Crystal & Symmetry & Case & Method & Result \\
\hline
CuRh$_2$W & I4/mmm & - & HSE06 hybrid DFT & density of states within about 0.2 eV of the Fermi level 0.353 states/eV per atom; mean Fermi velocity 6.950 10⁵ m/s \\
D022 Pt$_3$V & I4/mmm & Pd substituting for Pt ($\mathrm{Pd_{Pt}}$) (site 1 of 2), site fraction 1/24 & HSE06 hybrid DFT & substitution energy 0.2 eV \\